Calculated properties

- changchengite (IrBiS): r2SCAN magnetic moment 0.00 μB per atom
- YHg (Pm-3m): r2SCAN+rVV10 magnetic moment 0.00 μB per atom
- PbPo (Fm-3m): r2SCAN magnetic moment 0.00 μB per atom
- LaCu4Si2 (Cmmm): r2SCAN magnetic moment 0.00 μB per atom
- Be₂MnSi (R3m, No. 160): PBEsol (remark: the magnetic order is undecided) magnetic moment 0.26 μB per atom
- ZnMgGeS₄ (I4̄, No. 82): r2SCAN magnetic moment 0.00 μB per atom
- SnCdCuAgSe₄ (I4̄, No. 82): HSE06+D3 magnetic moment 0.00 μB per atom
- W₂Zn₂Li₂O₉ (P3̄c1, No. 165): HSE06 magnetic moment 0.00 μB per atom
- BiAl₂P (P4̄m2, No. 115): r2SCAN magnetic moment 0.00 μB per atom
- Pd₂Ca₂Si (C2/c, No. 15): r2SCAN+rVV10 magnetic moment 0.00 μB per atom
- ZnSc₃O (Pm3̄m, No. 221): r2SCAN magnetic moment 0.00 μB per atom
- LaRh4Bi12 (Im-3): r2SCAN+rVV10 magnetic moment 0.00 μB per atom